| crystal | symmetry | case | functional | remark | result | measured |
|---|---|---|---|---|---|---|
| rhombohedral ruthenium nickel silicide RuNiSi<sub>4</sub> | R-3m, rhombohedral | - | GGA-PBE | - | crystal density 5.265 g cm⁻³; mean nearest-neighbour (NN) spacing 2.375 Å; unit cell dimension a 3.902 Å; lattice parameter c 19.52 Å; mean Ni-site bond distance (CN = 8) 2.378 Å | - |
| tetragonal iron nickel nitride Fe<sub>2</sub>Ni<sub>2</sub>N | P4/mmm, tetragonal | - | GGA-PBEsol | - | net magnetic moment μ 1.3 μB/atom | - |
| monoclinic Hf<sub>2</sub>N<sub>2</sub>O | P2<sub>1</sub>/m, monoclinic | - | r²SCAN | - | E<sub>form</sub> -2.5 eV per atom | - |
| tetragonal intermetallic Fe<sub>2</sub>Co<sub>3</sub>Pt<sub>3</sub> | P-4m2, tetragonal | (001) biaxial strain, ε = +1.6% | rSCAN | - | DOS within ~0.2 eV of E<sub>F</sub> 0.609 states/eV per atom; spin polarisation of the electronic states near the Fermi level -56.82 %; highest spin moment of any atom 3.292 Bohr magnetons | - |
| rhombohedral AsSbSeTe<sub>2</sub> | R3m, rhombohedral | - | vdW-DF-C09 | - | calculated band gap E<sub>g</sub> 0.2 eV | - |
| cubic Zr<sub>4</sub>CN<sub>3</sub> | Pm-3m, cubic | (001) biaxial strain, ε = +1.2% | PET-MAD-S 1.6 (machine-learned potential) | - | mean atomic volume 13 A^3/atom | - |
| orthorhombic barium strontium titanium oxide BaSrTi<sub>2</sub>O<sub>6</sub> | Amm2, orthorhombic | uniaxial strain ε = -3% along [001] | PET-OMAD-S+D3(BJ) (machine-learned potential) | - | E(ε) − E(0) 9.225 meV/atom; uniaxial stress (tension positive) -8.879 GPa | - |
| Bi2RuFeO6 | R3 | -1.2% biaxial strain in the (0001) plane | MACE-MPA-0 (machine-learned potential) | not the ground state | mean atomic volume 13 A^3/atom | - |
| rhombohedral KHP<sub>2</sub>O<sub>6</sub> | R32, rhombohedral | - | GGA-PBEsol | - | crystal density 4.114 g cm⁻³; mean nearest-neighbour (NN) spacing 1.796 Å; unit cell dimension a 4.763 Å; lattice parameter c 12.21 Å; mean K-site bond distance (CN = 3) 2.235 Å | - |
| orthorhombic lithium cobalt oxide LiCo<sub>3</sub>O<sub>4</sub> | Cmmm, orthorhombic | at 20 gigapascals | PET-OMat-S (machine-learned potential) | - | mean atomic volume 8 A^3/atom | - |
| orthorhombic intermetallic RuNi<sub>3</sub> | Pmmn, orthorhombic | - | TPSS | - | DOS within ~0.2 eV of E<sub>F</sub> 1.733 states/eV per atom | - |
| tetragonal SnCa<sub>2</sub>PI<sub>3</sub> | P4/mmm, tetragonal | - | PET-OMat-S (machine-learned potential) | - | lowest q = 0 optical phonon frequency ν<sub>opt</sub> (minus sign if imaginary) -189.3 cm-1 | - |
| monoclinic Ge<sub>5</sub>Si<sub>9</sub> | C2, monoclinic | (001) biaxial strain, ε = +1.6% | r²SCAN | - | harmonic mean of the directional hole effective masses 0.178 m0; E(ε) − E(0) 6.256 meV/atom; mean in-plane stress (negative in compression) 2.926 GPa | - |
| trigonal Te | P3<sub>2</sub>21, trigonal | - | HSE06@PBE | - | calculated band gap E<sub>g</sub> 1.2 eV | Te (trigonal): band gap 0.33 eV (thermal gap) |
| tetragonal zirconium molybdenum ruthenium nitride ZrMoRu<sub>2</sub>N<sub>2</sub> | P4mm, tetragonal | at 2 gigapascals | MACE-MPA-0 (machine-learned potential) | doubtful: it relaxed to a cell whose proportions differ from the given one's by over 8% | mean atomic volume 13 A^3/atom | - |
| L12 Ag<sub>3</sub>Au | Pm-3m, cubic | - | EAM (force field) | - | speed of sound (longitudinal, polycrystalline) 3.512 km/s; transverse wave speed c<sub>T</sub> in a polycrystalline solid 1.633 km/s; Debye temperature from elastic constants 213.8 K | - |